Calculated properties

* GaAsO4 in I41md: HSE06 hybrid DFT theoretical minimum direct band gap 2.38 eV
* NaCu4Cd2Ga5(301) surface in P4/mbm, no. 127: r2SCAN meta-GGA γ_surf 0.71 J m⁻²
* TlAcW2O8 in I-4, no. 82: HSE06 hybrid DFT theoretical E_gap 4.08 eV
* Sc2RuAl3 in P6_3/mmc, no. 194: r2SCAN meta-GGA mean E_vac for a set of vacancies 2.17 eV